Calculated properties

compound, system, method, remark, result
Si(001) 2x1 (rest of the surface covered with H), "reaction Si3H8(g) → Si3H7* + H* (dissociative adsorption) at the two atoms of one dimer (bare Si and bare Si), periodic cell with a 2.36 nm² cross section", transition-state theory on r2SCAN+rVV10, this method missed its lab check on barriers, lg(k/s⁻¹) for passage over the barrier from the adsorbed state at 800 °C 11.8; lg(k/s⁻¹) for passage over the barrier from the adsorbed state at 1000 °C 11.8
"hydroxylated (101) surface of α-cristobalite SiO2, 4.9 OH nm⁻², all single silanols", "reaction O-Hf(C5H5)(NMe2)2* → O-Hf(C5H5)(NMeCH2)* + HNMe2 (hydrogen transfer between ligands; following O-H* + HfCp(NMe2)3 → O-Hf(C5H5)(NMe2)2* + HNMe2; the grafted Hf is bonded to one O of the surface), 1.63 nm² slab cell", transition-state theory on HSE06-D3(BJ)//r2SCAN+rVV10, not checked against measurements, common logarithm of the reaction rate constant over the barrier (s⁻¹) at T = 100 °C -6.2; common logarithm of the reaction rate constant over the barrier (s⁻¹) at T = 200 °C -2.1; common logarithm of the reaction rate constant over the barrier (s⁻¹) at T = 300 °C 0.5; common logarithm of the reaction rate constant over the barrier (s⁻¹) at T = 400 °C 2.3
H-terminated Si0.5Ge0.5(100)-(2×1) surface with one H per dimer atom, "etch step (*Si)SiF3 + HF(g) + H2O(g) → *SiH + H2O(g) + SiF4(g) (HF breaking the last Si-Si back bond, with H2O as the proton's relay; once the site has reacted with 2 HF), initial bonded neighbors of one Si at the site: F 1.58 Å, F 1.59 Å, F 1.59 Å, Si 2.33 Å, 1.22 nm² slab cell", transition-state theory on ωB97M-V//r2SCAN+rVV10 with a CCSD(T) cluster correction, r2SCAN+rVV10 missed its lab check on barriers; one random arrangement of the alloy, "lg(k/s⁻¹) at 25 °C, reactant already adsorbed -15.1; lg(k/s⁻¹) at 250 °C, reactant already adsorbed -4.4; lg(k/s⁻¹) at 600 °C, reactant already adsorbed 1.2"
Ge(100)-2×1 with the dangling bond of every dimer atom saturated by one H, "etch step (*Ge)2(*GeH)GeH + H2O(g) + H2O(g) → (*Ge)2(*GeH)Ge(OH) + H2(g) + H2O(g) (H2O replacing H, with a second H2O as the proton's relay), periodic slab with a lateral area of 1.28 nm²", transition-state theory on r2SCAN+rVV10, this method missed its lab check on barriers, log10 of the rate constant in s⁻¹ for passage from the adsorbed state through the TS at 25 °C -14.8; log10 of the rate constant in s⁻¹ for passage from the adsorbed state through the TS at 250 °C -4.2; log10 of the rate constant in s⁻¹ for passage from the adsorbed state through the TS at 600 °C 1.3
"bare (001) face of tetragonal-phase SrTiO3, terminated by a SrO plane", "etch step *OH + *OH → *O + H2O(g) (H2O forming from OH and a neighbouring OH; once the site has reacted with 2 HF), lateral cell area of 1.21 nm²", transition-state theory on rev-vdW-DF2//r2SCAN+rVV10, not checked against measurements; the initial surface may have a lower form; the products lie above the transition state, log10(k [s⁻¹]) of the activated step at 25 °C -0.6; log10(k [s⁻¹]) of the activated step at 250 °C 5.8; log10(k [s⁻¹]) of the activated step at 600 °C 9.3